DFT results

* Nb2CN (space group R-3m), (11-20) surface, 4.7 Å film: DFT-PBE average nearest-neighbor distance 2.149 Å, z$_{max}$ − z$_{min}$ of the slab's atomic positions 3.176 Å, shortest nearest-neighbor distance 2.088 Å
* VO$_2$, slab model of the (100) surface, roughly 9 Å in thickness, outermost O sites occupied by Se: DFT-PBE average nearest-neighbor distance 1.948 Å, thickness t measured between outermost atomic centres 10.40 Å, distance from a substituted site to the nearest host atom in the film 2.442 Å
* Bi$_4$Sb$_2$TeS$_8$, 2D slab: DFT-PBEsol average nearest-neighbor distance 2.717 Å, thickness t measured between outermost atomic centres 6.846 Å, a 3.989 Å, lattice parameter b 20.69 Å, average distance between Te and its 3 nearest neighbours 3.083 Å, average distance between S and its 3 nearest neighbours 2.758 Å
* InBr (space group Cmcm), (010) surface, 18.1 Å film: DFT-PBEsol average nearest-neighbor distance 2.983 Å, z$_{max}$ − z$_{min}$ of the slab's atomic positions 15.48 Å, shortest nearest-neighbor distance 2.969 Å
* cubic Cs$_2$SiF$_6$ (110) (space group #225), 12.5 Å thick film: DFT-r2SCAN average nearest-neighbor distance 2.003 Å, z$_{max}$ − z$_{min}$ of the slab's atomic positions 11.56 Å, shortest nearest-neighbor distance 1.679 Å
* Ti2HfCN2 (space group P-3m1), (10-10) surface, 5.4 Å film: DFT-r2SCAN average nearest-neighbor distance 1.966 Å, z$_{max}$ − z$_{min}$ of the slab's atomic positions 4.103 Å, shortest nearest-neighbor distance 1.933 Å
* tetragonal MgCu (110) (space group #99), 6.6 Å thick film: DFT-PBEsol average nearest-neighbor distance 2.560 Å, z$_{max}$ − z$_{min}$ of the slab's atomic positions 4.700 Å, shortest nearest-neighbor distance 2.379 Å
* wurtzite HgTe (space group P63mc), (10-10) surface, 8.0 Å film: DFT-PBEsol average nearest-neighbor distance 2.752 Å, z$_{max}$ − z$_{min}$ of the slab's atomic positions 5.786 Å, shortest nearest-neighbor distance 2.712 Å
* tetragonal ScZr$_2$C$_3$ (001) (space group #139), 13.8 Å thick film: DFT (LDA) average nearest-neighbor distance 2.268 Å, z$_{max}$ − z$_{min}$ of the slab's atomic positions 11.49 Å, shortest nearest-neighbor distance 2.214 Å
* tetragonal RuIr (110) (space group #123), 7.6 Å thick film: DFT-PBEsol average nearest-neighbor distance 2.583 Å, z$_{max}$ − z$_{min}$ of the slab's atomic positions 5.541 Å, shortest nearest-neighbor distance 2.574 Å
* tetragonal InSb (space group #129), 2D slab, 2 layers thick: PBE+D3(BJ) average nearest-neighbor distance 2.973 Å, thickness t measured between outermost atomic centres 8.568 Å, mean interlayer d-spacing 4.933 Å
* Ge4H, sheet, with Br for the outermost H: DFT-PBE average nearest-neighbor distance 2.429 Å, thickness t measured between outermost atomic centres 15.43 Å, distance from a substituted site to the nearest host atom in the film 2.336 Å
* trigonal ReSSe (space group #164), 2D slab, 1 layer thick: PBE+D3(BJ) average nearest-neighbor distance 2.444 Å, thickness t measured between outermost atomic centres 3.459 Å, a 3.082 Å
* monoclinic Ge$_2$BiSbTe$_5$ (010) (space group #8), 6.2 Å thick film: DFT-PBE average nearest-neighbor distance 2.794 Å, z$_{max}$ − z$_{min}$ of the slab's atomic positions 3.618 Å, shortest nearest-neighbor distance 2.711 Å
* TiGaSb (space group Fdd2), (100) surface, 5.3 Å film: DFT-PBEsol average nearest-neighbor distance 2.596 Å, z$_{max}$ − z$_{min}$ of the slab's atomic positions 3.606 Å, shortest nearest-neighbor distance 2.575 Å
* monoclinic CoPtAl$_2$ (001) (space group #4), 4.7 Å thick film: DFT-PBEsol average nearest-neighbor distance 2.402 Å, z$_{max}$ − z$_{min}$ of the slab's atomic positions 2.971 Å, shortest nearest-neighbor distance 2.394 Å
* tetragonal YScN$_2$ (110) (space group #123), 4.7 Å thick film: DFT-PBEsol average nearest-neighbor distance 2.174 Å, z$_{max}$ − z$_{min}$ of the slab's atomic positions 2.430 Å, shortest nearest-neighbor distance 2.037 Å
* CuSnO2 (space group P4mm), sheet, 2 layers: rev-vdW-DF2 average nearest-neighbor distance 2.020 Å, thickness t measured between outermost atomic centres 6.076 Å, mean interlayer d-spacing 4.512 Å
* tetragonal KNi$_2$Se$_2$ (100) (space group #139), 3.9 Å thick film: DFT-PBEsol average nearest-neighbor distance 2.442 Å, z$_{max}$ − z$_{min}$ of the slab's atomic positions 3.032 Å, shortest nearest-neighbor distance 2.224 Å
* Pt2Si (space group I4/mmm), (100) surface, 11.9 Å film: DFT-PBE average nearest-neighbor distance 2.462 Å, z$_{max}$ − z$_{min}$ of the slab's atomic positions 10.01 Å, shortest nearest-neighbor distance 2.424 Å
* CrB-type CaSi (100), 13.5 Å thick film: DFT-PBEsol average nearest-neighbor distance 2.725 Å, z$_{max}$ − z$_{min}$ of the slab's atomic positions 11.30 Å, shortest nearest-neighbor distance 2.364 Å
* γ-LiFeO$_2$ (001), 6.3 Å thick film: DFT-PBE (remark: not the ground state) average nearest-neighbor distance 2.021 Å, z$_{max}$ − z$_{min}$ of the slab's atomic positions 4.460 Å, shortest nearest-neighbor distance 2.020 Å
* tetragonal ScTaMnCo (110) (space group #99), 6.5 Å thick film: DFT-PBEsol (remark: doubtful) average nearest-neighbor distance 2.530 Å, z$_{max}$ − z$_{min}$ of the slab's atomic positions 4.753 Å, shortest nearest-neighbor distance 2.447 Å
* Al2PCl (space group Pmn21), sheet, 2 layers: PBE+D3(BJ) average nearest-neighbor distance 2.252 Å, thickness t measured between outermost atomic centres 19.84 Å, mean interlayer d-spacing 10.99 Å
* InAlSb2 (space group R3m), (11-20) surface, 4.5 Å film: DFT-PBE average nearest-neighbor distance 2.702 Å, z$_{max}$ − z$_{min}$ of the slab's atomic positions 3.085 Å, shortest nearest-neighbor distance 2.650 Å
* delta-Ni$_2$Si (001), 10.5 Å thick film: DFT-PBEsol average nearest-neighbor distance 2.288 Å, z$_{max}$ − z$_{min}$ of the slab's atomic positions 9.376 Å, shortest nearest-neighbor distance 2.181 Å
* Sc2Te3 (space group R-3m), sheet, 3 layers: PBE+D3(BJ) average nearest-neighbor distance 2.861 Å, thickness t measured between outermost atomic centres 26.82 Å, mean interlayer d-spacing 9.953 Å
* rock-salt LuS (space group Fm-3m), (001) surface, 5.3 Å film: DFT-PBEsol average nearest-neighbor distance 2.653 Å, z$_{max}$ − z$_{min}$ of the slab's atomic positions 3.127 Å, shortest nearest-neighbor distance 2.653 Å
* B4 MgO (10$\bar{1}$0), 11.5 Å thick film: DFT-PBE average nearest-neighbor distance 1.945 Å, z$_{max}$ − z$_{min}$ of the slab's atomic positions 9.410 Å, shortest nearest-neighbor distance 1.890 Å
* trigonal TiTaC (11$\bar{2}$0) (space group #156), 6.1 Å thick film: DFT-PBEsol average nearest-neighbor distance 2.062 Å, z$_{max}$ − z$_{min}$ of the slab's atomic positions 4.512 Å, shortest nearest-neighbor distance 2.020 Å
* tetragonal MgCd$_4$Se$_5$ (100) (space group #119), 6.4 Å thick film: DFT-PBEsol average nearest-neighbor distance 2.578 Å, z$_{max}$ − z$_{min}$ of the slab's atomic positions 4.650 Å, shortest nearest-neighbor distance 2.510 Å
* orthorhombic Mo$_2$CSi (100) (space group #31), 4.5 Å thick film: DFT-r2SCAN average nearest-neighbor distance 2.121 Å, z$_{max}$ − z$_{min}$ of the slab's atomic positions 3.284 Å, shortest nearest-neighbor distance 1.926 Å